Computed values

Crystal, Case, Method, Remark, RA of the spin-up channel alone [fΩ m²], RA_↓ [fΩ m²]
Mn substituting for Al at the Σ5 (310)[001] symmetric tilt grain boundary in CsCl-type RuAl, 1.18 solute atoms per nm², LDA + Landauer transport, the same calculation in r2SCAN missed its lab check on pure metals' clean boundaries; what a magnetic solute adds depends strongly on the functional; may not be converged, 4.44, 4.37
Ru segregated at the fcc Cu Σ5 (310)[001] symmetric tilt GB, "replacing Cu, 1.24 solute atoms per nm²", PBEsol + Landauer transport, the same calculation in r2SCAN missed its lab check on pure metals' clean boundaries; what a magnetic solute adds depends strongly on the functional; the functionals differ on the solute's moment; may not be converged; its magnetic state is unsure, 0.625, 0.625
manganese incorporated on the nickel sublattice at the Σ5 (310) symmetric tilt grain boundary about [001] in CsCl-type NiAl, segregant areal density 3.86 nm^-2, r2SCAN + Landauer transport, this method missed its lab check on pure metals' clean boundaries; what a magnetic solute adds depends strongly on the functional; may not be converged, 1.28, 2.17
the fcc Rh(111) / 3.6 O atoms per nm² / fcc Rh(111) junction, "listed from the bottom up, close-packed rows parallel, the two leads aligned", r2SCAN + Landauer transport, this method missed its lab check on sharp joins of pure metals; an idealized interface; it has moments that may be an artifact, 0.367, 0.362
Mn at the symmetric (11-21)[1-100] tilt GB in Ru (hcp), "replacing Ru, 2.39 solute atoms per nm²", LDA + Landauer transport, the same calculation in r2SCAN missed its lab check on pure metals' clean boundaries; the functionals differ widely on the added resistance; what a magnetic solute adds depends strongly on the functional; may not be converged, 0.842, 0.892
O-decorated interface (28.6 O/nm²) between two B20 CoSi(001) crystals, "layers listed bottom to top, close-packed directions aligned", PBEsol + Landauer transport, "the same calculation in r2SCAN missed its lab check on sharp joins of pure metals; an idealized interface; may not be converged; sensitive to the cell, as the crystal has few channels; tunneling, so only an order of magnitude; its magnetic state is unsure; a lower structure may exist", 3510, 14200
Co segregated at the fcc Ir Σ5 (210)[001] symmetric tilt GB, "replacing Ir, 1.21 solute atoms per nm²", LDA + Landauer transport, the same calculation in r2SCAN missed its lab check on pure metals' clean boundaries; what a magnetic solute adds depends strongly on the functional; may not be converged, 0.979, 0.923